Relaxed structures from a DFT study of an adlayer of atomic Ni on Al-terminated Ni2Al3(10-11)

They can include metastable forms and reference structures, such as a clean host or a free molecule. Learned potentials proposed many of the starting structures, and made any amorphous part.

A slab (60 Al and 38 Ni atoms), relaxed in rev-vdW-DF2 with the first 50 atoms held:
98
Lattice="11.7163 0 0 -5.5533 10.3166 0 0 0 25" pbc="T T F"
Al 5.361 1.13 6
Al 1.908 3.193 6
Al -1.546 5.256 6
Al 6.716 7.32 6
Al 3.262 9.383 6
Al 2.685 0.572 6.107
Al 8.154 1.882 6.054
Al -0.769 2.635 6.107
Al 4.7 3.946 6.054
Al 7.493 4.698 6.107
Al 1.246 6.009 6.054
Al 4.039 6.762 6.107
Al -2.208 8.072 6.054
Al 0.585 8.825 6.107
Al 6.055 10.136 6.054
Ni 9.837 0.777 7.418
Ni 6.383 2.841 7.418
Ni 2.929 4.904 7.418
Ni -0.524 6.967 7.418
Ni -3.978 9.031 7.418
Ni 7.162 0.221 7.528
Ni 3.708 2.284 7.528
Ni 0.254 4.348 7.528
Ni -3.2 6.411 7.528
Ni 5.063 8.474 7.528
Al 2.598 0.427 8.839
Al -0.856 2.49 8.839
Al 7.407 4.553 8.839
Al 3.953 6.617 8.839
Al 0.499 8.68 8.839
Al 5.391 1.179 8.892
Al 8.184 1.932 8.946
Al 1.937 3.243 8.892
Al 4.73 3.995 8.946
Al -1.517 5.306 8.892
Al 1.276 6.059 8.946
Al 6.746 7.369 8.892
Al -2.178 8.122 8.946
Al 3.292 9.433 8.892
Al 6.085 10.185 8.946
Ni 7.074 0.074 10.257
Ni 3.62 2.138 10.257
Ni 0.166 4.201 10.257
Ni -3.287 6.264 10.257
Ni 4.975 8.328 10.257
Ni 0.945 1.582 10.366
Ni 9.207 3.645 10.366
Ni 5.753 5.708 10.366
Ni 2.299 7.771 10.366
Ni -1.155 9.835 10.366
Al 6.007 10.04 11.648
Al 2.611 0.458 11.698
Al 8.089 1.786 11.671
Al -0.83 2.525 11.702
Al 4.645 3.854 11.661
Al 1.199 5.887 11.677
Al 3.977 6.654 11.711
Al -2.276 7.961 11.661
Al 0.524 8.733 11.725
Al 5.411 1.239 11.752
Al 1.955 3.253 11.832
Al 7.442 4.627 11.762
Al -1.482 5.343 11.758
Al 6.754 7.405 11.84
Al 3.33 9.478 11.773
Ni 0.838 1.393 13.121
Ni 9.112 3.475 13.108
Ni 5.65 5.562 13.128
Ni -0.467 7.044 13.124
Ni 2.198 7.624 13.056
Ni -1.271 9.668 13.082
Ni 9.907 0.892 13.21
Ni 6.449 2.941 13.152
Ni 2.997 4.969 13.181
Ni -3.913 9.124 13.215
Al 5.346 1.035 14.432
Al -1.583 5.209 14.449
Al 2.658 0.585 14.506
Al -0.721 2.632 14.503
Al 3.994 6.72 14.524
Al -2.272 7.988 14.548
Al 3.22 9.47 14.473
Al 5.953 9.928 14.488
Al 8.152 1.818 14.596
Al 1.924 3.196 14.63
Al 4.644 3.879 14.56
Al 1.301 5.928 14.599
Al 0.443 8.74 14.607
Al 7.398 4.604 14.714
Al 6.723 7.288 14.658
Ni 3.779 2.15 15.847
Ni 6.295 2.64 15.789
Ni -0.517 6.854 15.802
Ni 2.222 7.83 15.814
Ni 7.067 0.128 15.866
Ni 0.138 4.349 15.857
Ni -3.103 6.289 15.881
Ni 4.819 8.382 15.861

A slab (60 Al and 38 Ni atoms), relaxed in rev-vdW-DF2 with the first 50 atoms held:
98
Lattice="11.7163 0 0 -5.5533 10.3166 0 0 0 25" pbc="T T F"
Al 5.361 1.13 6
Al 1.908 3.193 6
Al -1.546 5.256 6
Al 6.716 7.32 6
Al 3.262 9.383 6
Al 2.685 0.572 6.107
Al 8.154 1.882 6.054
Al -0.769 2.635 6.107
Al 4.7 3.946 6.054
Al 7.493 4.698 6.107
Al 1.246 6.009 6.054
Al 4.039 6.762 6.107
Al -2.208 8.072 6.054
Al 0.585 8.825 6.107
Al 6.055 10.136 6.054
Ni 9.837 0.777 7.418
Ni 6.383 2.841 7.418
Ni 2.929 4.904 7.418
Ni -0.524 6.967 7.418
Ni -3.978 9.031 7.418
Ni 7.162 0.221 7.528
Ni 3.708 2.284 7.528
Ni 0.254 4.348 7.528
Ni -3.2 6.411 7.528
Ni 5.063 8.474 7.528
Al 2.598 0.427 8.839
Al -0.856 2.49 8.839
Al 7.407 4.553 8.839
Al 3.953 6.617 8.839
Al 0.499 8.68 8.839
Al 5.391 1.179 8.892
Al 8.184 1.932 8.946
Al 1.937 3.243 8.892
Al 4.73 3.995 8.946
Al -1.517 5.306 8.892
Al 1.276 6.059 8.946
Al 6.746 7.369 8.892
Al -2.178 8.122 8.946
Al 3.292 9.433 8.892
Al 6.085 10.185 8.946
Ni 7.074 0.074 10.257
Ni 3.62 2.138 10.257
Ni 0.166 4.201 10.257
Ni -3.287 6.264 10.257
Ni 4.975 8.328 10.257
Ni 0.945 1.582 10.366
Ni 9.207 3.645 10.366
Ni 5.753 5.708 10.366
Ni 2.299 7.771 10.366
Ni -1.155 9.835 10.366
Al 8.087 1.8 11.643
Al -2.253 7.988 11.623
Al 2.635 0.476 11.736
Al -0.822 2.551 11.739
Al 1.975 3.297 11.709
Al 4.648 3.841 11.669
Al 7.425 4.569 11.684
Al 1.168 5.907 11.674
Al 3.997 6.682 11.728
Al 0.518 8.73 11.718
Al 5.989 10.018 11.692
Al -1.526 5.332 11.827
Al 6.79 7.393 11.806
Al 3.304 9.486 11.758
Al 5.407 1.199 11.86
Ni 0.835 1.395 13.085
Ni 9.101 3.46 13.149
Ni 2.989 5.012 13.105
Ni 5.676 5.552 13.105
Ni 2.204 7.606 13.065
Ni 9.887 0.875 13.171
Ni 6.429 2.953 13.21
Ni -0.481 7.046 13.161
Ni -3.926 9.124 13.18
Ni -1.255 9.661 13.164
Al 1.894 3.246 14.317
Al 7.521 4.734 14.439
Al -2.336 7.842 14.399
Al 3.343 9.389 14.436
Al 7.997 1.68 14.467
Al 0.54 8.769 14.531
Al 2.689 0.473 14.607
Al -0.875 2.554 14.622
Al 4.68 3.862 14.598
Al -1.478 5.2 14.62
Al 1.129 6.016 14.647
Al 4.045 6.611 14.595
Al 6.666 7.375 14.575
Al 5.324 1.152 14.706
Al 6.045 10.086 14.701
Ni 0.991 1.658 15.766
Ni 3.438 2.335 15.848
Ni 2.844 4.889 15.79
Ni 2.359 7.736 15.807
Ni 0.352 4.137 15.864
Ni -3.276 6.301 15.864
Ni 4.894 8.363 15.894
Ni 1.649 10.265 15.858

A slab (60 Al and 40 Ni atoms), relaxed in rev-vdW-DF2 with the first 50 atoms held:
100
Lattice="11.7163 0 0 -5.5533 10.3166 0 0 0 25" pbc="T T F"
Al 5.361 1.13 6
Al 1.908 3.193 6
Al -1.546 5.256 6
Al 6.716 7.32 6
Al 3.262 9.383 6
Al 2.685 0.572 6.107
Al 8.154 1.882 6.054
Al -0.769 2.635 6.107
Al 4.7 3.946 6.054
Al 7.493 4.698 6.107
Al 1.246 6.009 6.054
Al 4.039 6.762 6.107
Al -2.208 8.072 6.054
Al 0.585 8.825 6.107
Al 6.055 10.136 6.054
Ni 9.837 0.777 7.418
Ni 6.383 2.841 7.418
Ni 2.929 4.904 7.418
Ni -0.524 6.967 7.418
Ni -3.978 9.031 7.418
Ni 7.162 0.221 7.528
Ni 3.708 2.284 7.528
Ni 0.254 4.348 7.528
Ni -3.2 6.411 7.528
Ni 5.063 8.474 7.528
Al 2.598 0.427 8.839
Al -0.856 2.49 8.839
Al 7.407 4.553 8.839
Al 3.953 6.617 8.839
Al 0.499 8.68 8.839
Al 5.391 1.179 8.892
Al 8.184 1.932 8.946
Al 1.937 3.243 8.892
Al 4.73 3.995 8.946
Al -1.517 5.306 8.892
Al 1.276 6.059 8.946
Al 6.746 7.369 8.892
Al -2.178 8.122 8.946
Al 3.292 9.433 8.892
Al 6.085 10.185 8.946
Ni 7.074 0.074 10.257
Ni 3.62 2.138 10.257
Ni 0.166 4.201 10.257
Ni -3.287 6.264 10.257
Ni 4.975 8.328 10.257
Ni 0.945 1.582 10.366
Ni 9.207 3.645 10.366
Ni 5.753 5.708 10.366
Ni 2.299 7.771 10.366
Ni -1.155 9.835 10.366
Al 1.19 5.902 11.648
Al 2.612 0.445 11.695
Al 8.064 1.782 11.689
Al -0.819 2.543 11.743
Al 4.654 3.854 11.653
Al 7.429 4.596 11.724
Al -1.501 5.363 11.727
Al 4.009 6.677 11.742
Al -2.283 7.988 11.664
Al 0.531 8.757 11.736
Al 3.332 9.493 11.726
Al 6.008 10.025 11.675
Al 5.382 1.217 11.841
Al 1.979 3.269 11.773
Al 6.774 7.396 11.859
Ni 2.206 7.614 13.032
Ni 9.887 0.872 13.147
Ni 0.856 1.403 13.115
Ni 9.102 3.464 13.076
Ni 2.993 4.992 13.12
Ni 5.676 5.552 13.135
Ni -0.485 7.074 13.108
Ni -1.257 9.674 13.117
Ni 6.414 2.943 13.202
Ni -3.913 9.136 13.244
Al -1.48 5.215 14.362
Al 3.202 9.362 14.368
Al 2.733 0.602 14.488
Al 1.822 3.184 14.489
Al 4.633 3.853 14.538
Al 1.208 5.946 14.477
Al 7.452 4.669 14.582
Al -2.29 7.982 14.589
Al 0.448 8.768 14.638
Al 6.015 10 14.59
Al 5.385 1.127 14.667
Al 8.019 1.884 14.669
Al -0.755 2.469 14.663
Al 4.058 6.623 14.655
Al 6.727 7.324 14.722
Ni 9.735 0.714 15.79
Ni 9.28 3.62 15.804
Ni 2.803 4.872 15.817
Ni -0.504 6.871 15.803
Ni 2.219 7.654 15.806
Ni 3.551 2.322 15.866
Ni 0.172 4.331 15.866
Ni -3.012 6.161 15.869
Ni 4.759 8.498 15.882
Ni 1.696 10.305 15.894

A slab (60 Al and 40 Ni atoms), relaxed in rev-vdW-DF2 with the first 50 atoms held:
100
Lattice="11.7163 0 0 -5.5533 10.3166 0 0 0 25" pbc="T T F"
Al 5.361 1.13 6
Al 1.908 3.193 6
Al -1.546 5.256 6
Al 6.716 7.32 6
Al 3.262 9.383 6
Al 2.685 0.572 6.107
Al 8.154 1.882 6.054
Al -0.769 2.635 6.107
Al 4.7 3.946 6.054
Al 7.493 4.698 6.107
Al 1.246 6.009 6.054
Al 4.039 6.762 6.107
Al -2.208 8.072 6.054
Al 0.585 8.825 6.107
Al 6.055 10.136 6.054
Ni 9.837 0.777 7.418
Ni 6.383 2.841 7.418
Ni 2.929 4.904 7.418
Ni -0.524 6.967 7.418
Ni -3.978 9.031 7.418
Ni 7.162 0.221 7.528
Ni 3.708 2.284 7.528
Ni 0.254 4.348 7.528
Ni -3.2 6.411 7.528
Ni 5.063 8.474 7.528
Al 2.598 0.427 8.839
Al -0.856 2.49 8.839
Al 7.407 4.553 8.839
Al 3.953 6.617 8.839
Al 0.499 8.68 8.839
Al 5.391 1.179 8.892
Al 8.184 1.932 8.946
Al 1.937 3.243 8.892
Al 4.73 3.995 8.946
Al -1.517 5.306 8.892
Al 1.276 6.059 8.946
Al 6.746 7.369 8.892
Al -2.178 8.122 8.946
Al 3.292 9.433 8.892
Al 6.085 10.185 8.946
Ni 7.074 0.074 10.257
Ni 3.62 2.138 10.257
Ni 0.166 4.201 10.257
Ni -3.287 6.264 10.257
Ni 4.975 8.328 10.257
Ni 0.945 1.582 10.366
Ni 9.207 3.645 10.366
Ni 5.753 5.708 10.366
Ni 2.299 7.771 10.366
Ni -1.155 9.835 10.366
Al 4.661 3.848 11.647
Al 2.634 0.473 11.724
Al 8.081 1.791 11.663
Al -0.825 2.56 11.726
Al 7.418 4.587 11.709
Al 1.171 5.906 11.681
Al 3.988 6.663 11.732
Al -2.263 7.973 11.671
Al 0.528 8.736 11.737
Al 3.322 9.483 11.728
Al 6.013 10.023 11.65
Al 5.412 1.223 11.835
Al 1.976 3.284 11.769
Al -1.506 5.353 11.789
Al 6.764 7.379 11.817
Ni 0.851 1.437 13.043
Ni 9.88 0.881 13.105
Ni 9.103 3.488 13.11
Ni 2.2 7.601 13.069
Ni -3.913 9.091 13.138
Ni -1.239 9.698 13.101
Ni 6.463 2.945 13.224
Ni 2.995 4.98 13.18
Ni 5.632 5.518 13.163
Ni -0.473 7.061 13.162
Al 3.272 9.379 14.374
Al 1.861 3.218 14.486
Al 4.585 3.708 14.485
Al 7.503 4.724 14.528
Al -1.558 5.213 14.525
Al 6.002 10.056 14.475
Al 2.659 0.459 14.578
Al 8.086 1.812 14.595
Al -0.881 2.56 14.612
Al 1.288 5.911 14.62
Al 4.014 6.677 14.609
Al 6.661 7.275 14.592
Al -2.22 8.072 14.625
Al 0.468 8.781 14.643
Al 5.397 1.113 14.666
Ni 9.855 0.69 15.805
Ni 0.863 1.478 15.818
Ni -0.471 6.846 15.83
Ni 2.274 7.797 15.813
Ni -4.107 9.055 15.834
Ni 7.297 0.028 15.879
Ni 3.476 2.163 15.878
Ni 0.19 4.223 15.897
Ni -3.18 6.408 15.867
Ni 4.921 8.468 15.868

A slab (60 Al and 40 Ni atoms), relaxed in rev-vdW-DF2 with the first 50 atoms held:
100
Lattice="11.7163 0 0 -5.5533 10.3166 0 0 0 25" pbc="T T F"
Al 5.361 1.13 6
Al 1.908 3.193 6
Al -1.546 5.256 6
Al 6.716 7.32 6
Al 3.262 9.383 6
Al 2.685 0.572 6.107
Al 8.154 1.882 6.054
Al -0.769 2.635 6.107
Al 4.7 3.946 6.054
Al 7.493 4.698 6.107
Al 1.246 6.009 6.054
Al 4.039 6.762 6.107
Al -2.208 8.072 6.054
Al 0.585 8.825 6.107
Al 6.055 10.136 6.054
Ni 9.837 0.777 7.418
Ni 6.383 2.841 7.418
Ni 2.929 4.904 7.418
Ni -0.524 6.967 7.418
Ni -3.978 9.031 7.418
Ni 7.162 0.221 7.528
Ni 3.708 2.284 7.528
Ni 0.254 4.348 7.528
Ni -3.2 6.411 7.528
Ni 5.063 8.474 7.528
Al 2.598 0.427 8.839
Al -0.856 2.49 8.839
Al 7.407 4.553 8.839
Al 3.953 6.617 8.839
Al 0.499 8.68 8.839
Al 5.391 1.179 8.892
Al 8.184 1.932 8.946
Al 1.937 3.243 8.892
Al 4.73 3.995 8.946
Al -1.517 5.306 8.892
Al 1.276 6.059 8.946
Al 6.746 7.369 8.892
Al -2.178 8.122 8.946
Al 3.292 9.433 8.892
Al 6.085 10.185 8.946
Ni 7.074 0.074 10.257
Ni 3.62 2.138 10.257
Ni 0.166 4.201 10.257
Ni -3.287 6.264 10.257
Ni 4.975 8.328 10.257
Ni 0.945 1.582 10.366
Ni 9.207 3.645 10.366
Ni 5.753 5.708 10.366
Ni 2.299 7.771 10.366
Ni -1.155 9.835 10.366
Al 2.628 0.491 11.741
Al 8.093 1.779 11.695
Al -0.838 2.526 11.726
Al 4.635 3.849 11.658
Al 7.43 4.586 11.726
Al -1.486 5.357 11.73
Al 1.198 5.917 11.651
Al 3.995 6.674 11.742
Al -2.265 7.987 11.652
Al 0.551 8.768 11.734
Al 6.001 10.032 11.658
Al 5.415 1.233 11.785
Al 1.949 3.276 11.783
Al 6.77 7.396 11.783
Al 3.327 9.479 11.786
Ni 0.817 1.411 13.127
Ni 9.114 3.488 13.076
Ni 2.977 4.981 13.122
Ni 5.664 5.516 13.127
Ni -0.452 7.088 13.093
Ni 2.216 7.647 13.074
Ni -3.932 9.108 13.123
Ni -1.225 9.704 13.074
Ni 9.888 0.854 13.236
Ni 6.428 2.921 13.236
Al -1.5 5.332 14.376
Al 5.347 1.165 14.546
Al 1.817 3.152 14.532
Al 1.198 5.957 14.508
Al 6.723 7.221 14.534
Al -2.23 8.004 14.506
Al 3.299 9.386 14.547
Al 2.531 0.497 14.618
Al 8.133 1.847 14.644
Al -0.795 2.569 14.602
Al 4.599 3.822 14.561
Al 7.449 4.645 14.602
Al 4.045 6.59 14.619
Al 5.995 9.987 14.561
Al 0.574 8.806 14.657
Ni 9.286 3.776 15.782
Ni 2.808 4.825 15.826
Ni -0.498 7.012 15.843
Ni 2.315 7.601 15.818
Ni -3.987 8.887 15.826
Ni -1.312 9.768 15.817
Ni 3.587 2.171 15.892
Ni 0.129 4.372 15.863
Ni -3.117 6.313 15.863
Ni 5.018 8.314 15.893

A slab (60 Al and 40 Ni atoms), relaxed in rev-vdW-DF2 with the first 50 atoms held:
100
Lattice="11.7163 0 0 -5.5533 10.3166 0 0 0 25" pbc="T T F"
Al 5.361 1.13 6
Al 1.908 3.193 6
Al -1.546 5.256 6
Al 6.716 7.32 6
Al 3.262 9.383 6
Al 2.685 0.572 6.107
Al 8.154 1.882 6.054
Al -0.769 2.635 6.107
Al 4.7 3.946 6.054
Al 7.493 4.698 6.107
Al 1.246 6.009 6.054
Al 4.039 6.762 6.107
Al -2.208 8.072 6.054
Al 0.585 8.825 6.107
Al 6.055 10.136 6.054
Ni 9.837 0.777 7.418
Ni 6.383 2.841 7.418
Ni 2.929 4.904 7.418
Ni -0.524 6.967 7.418
Ni -3.978 9.031 7.418
Ni 7.162 0.221 7.528
Ni 3.708 2.284 7.528
Ni 0.254 4.348 7.528
Ni -3.2 6.411 7.528
Ni 5.063 8.474 7.528
Al 2.598 0.427 8.839
Al -0.856 2.49 8.839
Al 7.407 4.553 8.839
Al 3.953 6.617 8.839
Al 0.499 8.68 8.839
Al 5.391 1.179 8.892
Al 8.184 1.932 8.946
Al 1.937 3.243 8.892
Al 4.73 3.995 8.946
Al -1.517 5.306 8.892
Al 1.276 6.059 8.946
Al 6.746 7.369 8.892
Al -2.178 8.122 8.946
Al 3.292 9.433 8.892
Al 6.085 10.185 8.946
Ni 7.074 0.074 10.257
Ni 3.62 2.138 10.257
Ni 0.166 4.201 10.257
Ni -3.287 6.264 10.257
Ni 4.975 8.328 10.257
Ni 0.945 1.582 10.366
Ni 9.207 3.645 10.366
Ni 5.753 5.708 10.366
Ni 2.299 7.771 10.366
Ni -1.155 9.835 10.366
Al 8.1 1.796 11.648
Al -0.842 2.527 11.716
Al 4.644 3.818 11.666
Al 7.443 4.595 11.727
Al 1.171 5.912 11.651
Al 3.983 6.66 11.699
Al 6.785 7.428 11.732
Al -2.265 7.972 11.674
Al 0.518 8.728 11.717
Al 6.005 10.042 11.68
Al 2.638 0.495 11.755
Al 5.421 1.2 11.819
Al 1.946 3.276 11.777
Al -1.507 5.319 11.822
Al 3.32 9.495 11.792
Ni 5.657 5.535 13.042
Ni 2.22 7.639 13.034
Ni 0.845 1.421 13.13
Ni 2.998 4.965 13.096
Ni -0.503 7.051 13.143
Ni -1.248 9.682 13.107
Ni 9.907 0.893 13.232
Ni 6.439 2.923 13.179
Ni 9.084 3.461 13.169
Ni -3.905 9.138 13.169
Al 6.708 7.295 14.37
Al 8.003 1.662 14.484
Al -0.749 2.686 14.528
Al 1.919 3.165 14.505
Al 1.228 5.921 14.453
Al 3.975 6.674 14.515
Al 3.329 9.373 14.548
Al 5.315 1.126 14.612
Al 4.726 3.871 14.609
Al 7.454 4.603 14.616
Al -1.618 5.236 14.607
Al 0.516 8.758 14.552
Al 5.967 10.08 14.612
Al 2.633 0.473 14.708
Al -2.193 8.051 14.664
Ni 2.954 4.931 15.828
Ni 5.717 5.732 15.828
Ni -0.421 6.894 15.829
Ni 2.222 7.649 15.823
Ni -4.116 8.887 15.8
Ni 3.597 2.3 15.902
Ni 0.309 4.354 15.855
Ni -3.366 6.397 15.889
Ni 5.043 8.26 15.87
Ni 1.58 10.292 15.882

A slab (60 Al and 43 Ni atoms), relaxed in rev-vdW-DF2 with the first 50 atoms held:
103
Lattice="11.7163 0 0 -5.5533 10.3166 0 0 0 25" pbc="T T F"
Al 5.361 1.13 6
Al 1.908 3.193 6
Al -1.546 5.256 6
Al 6.716 7.32 6
Al 3.262 9.383 6
Al 2.685 0.572 6.107
Al 8.154 1.882 6.054
Al -0.769 2.635 6.107
Al 4.7 3.946 6.054
Al 7.493 4.698 6.107
Al 1.246 6.009 6.054
Al 4.039 6.762 6.107
Al -2.208 8.072 6.054
Al 0.585 8.825 6.107
Al 6.055 10.136 6.054
Ni 9.837 0.777 7.418
Ni 6.383 2.841 7.418
Ni 2.929 4.904 7.418
Ni -0.524 6.967 7.418
Ni -3.978 9.031 7.418
Ni 7.162 0.221 7.528
Ni 3.708 2.284 7.528
Ni 0.254 4.348 7.528
Ni -3.2 6.411 7.528
Ni 5.063 8.474 7.528
Al 2.598 0.427 8.839
Al -0.856 2.49 8.839
Al 7.407 4.553 8.839
Al 3.953 6.617 8.839
Al 0.499 8.68 8.839
Al 5.391 1.179 8.892
Al 8.184 1.932 8.946
Al 1.937 3.243 8.892
Al 4.73 3.995 8.946
Al -1.517 5.306 8.892
Al 1.276 6.059 8.946
Al 6.746 7.369 8.892
Al -2.178 8.122 8.946
Al 3.292 9.433 8.892
Al 6.085 10.185 8.946
Ni 7.074 0.074 10.257
Ni 3.62 2.138 10.257
Ni 0.166 4.201 10.257
Ni -3.287 6.264 10.257
Ni 4.975 8.328 10.257
Ni 0.945 1.582 10.366
Ni 9.207 3.645 10.366
Ni 5.753 5.708 10.366
Ni 2.299 7.771 10.366
Ni -1.155 9.835 10.366
Al 8.109 1.765 11.691
Al -0.83 2.526 11.725
Al 4.631 3.837 11.662
Al 7.442 4.598 11.719
Al 1.195 5.904 11.66
Al 3.978 6.663 11.713
Al -2.273 7.976 11.664
Al 0.535 8.74 11.713
Al 5.998 10.05 11.669
Al 2.623 0.499 11.752
Al 5.423 1.224 11.757
Al 1.939 3.267 11.816
Al -1.485 5.341 11.755
Al 6.768 7.427 11.756
Al 3.328 9.471 11.816
Ni 6.45 2.918 13.131
Ni 9.113 3.48 13.09
Ni 2.975 4.976 13.131
Ni 5.661 5.553 13.051
Ni -0.467 7.06 13.108
Ni 2.215 7.632 13.066
Ni -1.248 9.689 13.065
Ni 9.909 0.867 13.225
Ni 0.834 1.425 13.166
Ni -3.927 9.131 13.15
Al -1.545 5.331 14.446
Al 5.364 1.14 14.46
Al 6.732 7.262 14.453
Al -0.78 2.617 14.595
Al 1.885 3.159 14.625
Al 4.656 3.878 14.551
Al 7.437 4.608 14.582
Al 1.219 5.952 14.555
Al 3.982 6.682 14.559
Al -2.229 8.021 14.572
Al 0.552 8.754 14.553
Al 3.296 9.442 14.633
Al 5.971 10.008 14.598
Al 2.563 0.509 14.698
Al 8.199 1.803 14.709
Ni -4.017 8.888 15.838
Ni 6.971 0.128 15.922
Ni 3.77 2.187 15.912
Ni 6.393 2.834 15.857
Ni 9.223 3.735 15.855
Ni 0.125 4.384 15.904
Ni 2.941 4.915 15.867
Ni 5.695 5.603 15.876
Ni -3.252 6.316 15.898
Ni -0.502 7.015 15.867
Ni 2.25 7.699 15.875
Ni 5.078 8.231 15.912
Ni -1.198 9.781 15.86

A slab (60 Al and 43 Ni atoms), relaxed in rev-vdW-DF2 with the first 50 atoms held:
103
Lattice="11.7163 0 0 -5.5533 10.3166 0 0 0 25" pbc="T T F"
Al 5.361 1.13 6
Al 1.908 3.193 6
Al -1.546 5.256 6
Al 6.716 7.32 6
Al 3.262 9.383 6
Al 2.685 0.572 6.107
Al 8.154 1.882 6.054
Al -0.769 2.635 6.107
Al 4.7 3.946 6.054
Al 7.493 4.698 6.107
Al 1.246 6.009 6.054
Al 4.039 6.762 6.107
Al -2.208 8.072 6.054
Al 0.585 8.825 6.107
Al 6.055 10.136 6.054
Ni 9.837 0.777 7.418
Ni 6.383 2.841 7.418
Ni 2.929 4.904 7.418
Ni -0.524 6.967 7.418
Ni -3.978 9.031 7.418
Ni 7.162 0.221 7.528
Ni 3.708 2.284 7.528
Ni 0.254 4.348 7.528
Ni -3.2 6.411 7.528
Ni 5.063 8.474 7.528
Al 2.598 0.427 8.839
Al -0.856 2.49 8.839
Al 7.407 4.553 8.839
Al 3.953 6.617 8.839
Al 0.499 8.68 8.839
Al 5.391 1.179 8.892
Al 8.184 1.932 8.946
Al 1.937 3.243 8.892
Al 4.73 3.995 8.946
Al -1.517 5.306 8.892
Al 1.276 6.059 8.946
Al 6.746 7.369 8.892
Al -2.178 8.122 8.946
Al 3.292 9.433 8.892
Al 6.085 10.185 8.946
Ni 7.074 0.074 10.257
Ni 3.62 2.138 10.257
Ni 0.166 4.201 10.257
Ni -3.287 6.264 10.257
Ni 4.975 8.328 10.257
Ni 0.945 1.582 10.366
Ni 9.207 3.645 10.366
Ni 5.753 5.708 10.366
Ni 2.299 7.771 10.366
Ni -1.155 9.835 10.366
Al 2.622 0.481 11.735
Al 8.099 1.788 11.666
Al -0.815 2.545 11.739
Al 4.635 3.852 11.671
Al 7.436 4.616 11.739
Al 1.203 5.893 11.662
Al 3.989 6.663 11.735
Al -2.289 7.979 11.662
Al 0.53 8.732 11.71
Al 6.004 10.034 11.671
Al 5.416 1.233 11.76
Al 1.963 3.273 11.804
Al -1.491 5.349 11.756
Al 6.76 7.407 11.804
Al 3.327 9.48 11.76
Ni 0.854 1.423 13.121
Ni 9.118 3.496 13.067
Ni 5.657 5.553 13.121
Ni -0.475 7.05 13.106
Ni 2.21 7.619 13.053
Ni -1.247 9.684 13.054
Ni 9.916 0.858 13.153
Ni 6.418 2.948 13.153
Ni 2.999 4.979 13.165
Ni -3.945 9.127 13.165
Al 5.351 1.112 14.463
Al 8.11 1.807 14.521
Al -1.544 5.26 14.465
Al 1.195 5.952 14.536
Al -2.233 8 14.536
Al 3.252 9.365 14.463
Al 1.881 3.124 14.585
Al 6.668 7.263 14.585
Al 0.538 8.745 14.559
Al 2.593 0.493 14.665
Al -0.776 2.524 14.665
Al 4.672 3.91 14.66
Al 7.399 4.639 14.664
Al 4.014 6.643 14.664
Al 6.037 10.094 14.661
Ni 9.711 0.752 15.849
Ni 6.422 2.717 15.849
Ni 9.164 3.573 15.841
Ni 7.093 0.105 15.89
Ni 3.759 2.158 15.918
Ni 0.135 4.351 15.901
Ni 2.799 4.866 15.859
Ni -3.14 6.308 15.901
Ni -0.504 7.002 15.857
Ni 2.25 7.702 15.865
Ni 4.928 8.459 15.918
Ni -3.949 8.897 15.859
Ni -1.192 9.758 15.865

A slab (60 Al and 43 Ni atoms), relaxed in rev-vdW-DF2 with the first 50 atoms held:
103
Lattice="11.7163 0 0 -5.5533 10.3166 0 0 0 25" pbc="T T F"
Al 5.361 1.13 6
Al 1.908 3.193 6
Al -1.546 5.256 6
Al 6.716 7.32 6
Al 3.262 9.383 6
Al 2.685 0.572 6.107
Al 8.154 1.882 6.054
Al -0.769 2.635 6.107
Al 4.7 3.946 6.054
Al 7.493 4.698 6.107
Al 1.246 6.009 6.054
Al 4.039 6.762 6.107
Al -2.208 8.072 6.054
Al 0.585 8.825 6.107
Al 6.055 10.136 6.054
Ni 9.837 0.777 7.418
Ni 6.383 2.841 7.418
Ni 2.929 4.904 7.418
Ni -0.524 6.967 7.418
Ni -3.978 9.031 7.418
Ni 7.162 0.221 7.528
Ni 3.708 2.284 7.528
Ni 0.254 4.348 7.528
Ni -3.2 6.411 7.528
Ni 5.063 8.474 7.528
Al 2.598 0.427 8.839
Al -0.856 2.49 8.839
Al 7.407 4.553 8.839
Al 3.953 6.617 8.839
Al 0.499 8.68 8.839
Al 5.391 1.179 8.892
Al 8.184 1.932 8.946
Al 1.937 3.243 8.892
Al 4.73 3.995 8.946
Al -1.517 5.306 8.892
Al 1.276 6.059 8.946
Al 6.746 7.369 8.892
Al -2.178 8.122 8.946
Al 3.292 9.433 8.892
Al 6.085 10.185 8.946
Ni 7.074 0.074 10.257
Ni 3.62 2.138 10.257
Ni 0.166 4.201 10.257
Ni -3.287 6.264 10.257
Ni 4.975 8.328 10.257
Ni 0.945 1.582 10.366
Ni 9.207 3.645 10.366
Ni 5.753 5.708 10.366
Ni 2.299 7.771 10.366
Ni -1.155 9.835 10.366
Al 2.626 0.477 11.715
Al 8.09 1.796 11.678
Al -0.828 2.549 11.735
Al 4.655 3.849 11.678
Al 1.19 5.904 11.663
Al 3.992 6.669 11.735
Al -2.273 7.962 11.656
Al 0.53 8.728 11.714
Al 5.99 10.036 11.662
Al 5.425 1.236 11.764
Al 1.97 3.289 11.767
Al 7.442 4.612 11.757
Al -1.5 5.334 11.795
Al 6.763 7.398 11.795
Al 3.316 9.483 11.767
Ni -1.246 9.681 13.046
Ni 0.853 1.431 13.059
Ni 9.113 3.49 13.122
Ni 5.662 5.552 13.122
Ni -0.482 7.048 13.12
Ni 2.211 7.619 13.059
Ni -3.928 9.106 13.12
Ni 9.879 0.878 13.155
Ni 6.446 2.945 13.2
Ni 2.999 4.988 13.155
Al 5.331 1.08 14.459
Al 1.903 3.175 14.481
Al 1.187 5.952 14.535
Al -2.237 8.023 14.544
Al 3.248 9.371 14.481
Al 6.033 10.055 14.535
Al 2.621 0.475 14.588
Al 8.14 1.833 14.647
Al -0.859 2.585 14.646
Al 4.664 3.91 14.648
Al -1.58 5.222 14.568
Al 4.038 6.659 14.646
Al 6.701 7.273 14.568
Al 0.53 8.724 14.587
Al 7.444 4.616 14.732
Ni 9.868 0.686 15.849
Ni 6.274 2.658 15.841
Ni 2.835 4.887 15.849
Ni 7.097 0.09 15.909
Ni 0.874 1.513 15.863
Ni 3.623 2.166 15.909
Ni 0.266 4.27 15.904
Ni -3.19 6.429 15.905
Ni -0.517 6.959 15.868
Ni 2.273 7.678 15.863
Ni 4.988 8.448 15.904
Ni -3.989 9.033 15.868
Ni -1.203 9.753 15.89
